Simulation summary

monoclinic Y$_4$CSeS$_2$ (space group #10), P$_{Se}$ center, 16.7% P substitution | HSE06 hybrid DFT | density of states within about 0.4 eV of the Fermi level: 0.235 states/eV per atom
monoclinic TaMo$_{10}$ (space group #12), (100) face, film 16.8 angstroms in thickness | HSE06 hybrid DFT (remark: doubtful: the cell may not be fully relaxed) | work function: 3.61 eV
rhombohedral CrSb$_3$S$_8$ (space group #166), ultrathin sheet, thickness of 2 layers | rev-vdW-DF2 | work function: 5.57 eV
WMo3S4Se4 (space group Pmm2), neutral Mo-on-Se antisite (next to 3 Mo), 24-atom cell, from the pure elements | r2SCAN meta-GGA (remark: doubtful: it includes the strain energy of another functional's geometry) | defect formation energy: 4.71 eV
trigonal Co$_2$AlSi$_2$ (space group #164), Mg$_{Si}$ center, 16.7% Mg substitution | DFT-LDA | density of states within about 0.4 eV of the Fermi level: 0.551 states/eV per atom
orthorhombic Cu$_2$Al (space group #63), (001) face, film 8.5 angstroms in thickness | r2SCAN meta-GGA | surface energy: 1.31 J/m²
hexagonal Hf$_{10}$In$_3$Sb$_3$ (space group #189), Sn$_{In}$ center, site fraction 1/6 | DFT (PBEsol) | density of states within about 0.4 eV of the Fermi level: 0.644 states/eV per atom
tetragonal W$_4$Mo$_5$ (space group #139) | vdW-DF-C09 | density of states within about 0.2 eV of the Fermi level: 0.549 states/eV per atom